## Ga2 Si1 Te1 (I-42d, tetragonal)
r2SCAN with spin-orbit coupling results
valley splitting at the valence band maximum (r2SCAN): 0.000 meV